Simulation summary

LiCdBO3 (P-6), at 300 K
functional: r²SCAN
median v_g of heat-carrying phonons along the direction of lowest κ: 2.2 km s⁻¹
median τ_ph (heat carriers, lowest-κ direction): 24 ps

Ag2 O4 Si1 Zn1 (#82)
functional: r²SCAN
Ag RMS displacement per axis at 298 K: 0.161 Å
Zn RMS displacement per axis at 298 K: 0.109 Å
Si RMS displacement per axis at 298 K: 0.094 Å
O RMS displacement per axis at 298 K: 0.118 Å

InP3O9 (indium metaphosphate) (#9)
functional: r²SCAN
most intense Raman peak: 1201 cm-1
percentage share of the strongest Raman line in the spectrum's area: 13
scattering efficiency of the most intense Raman band: 24 ×10⁻⁹ per cm per sr
total Raman efficiency S_tot: 180 ×10⁻⁹ per cm per sr
⟨ε_∞⟩: 2.55

CuAlGeSe4 (I-4), at 300 K
functional: r²SCAN
lattice thermal conductivity along the a axis: 6.7 W m⁻¹ K⁻¹
phonon thermal conductivity along b: 6.7 W m⁻¹ K⁻¹
lattice part of the thermal conductivity along c: 7.5 W m⁻¹ K⁻¹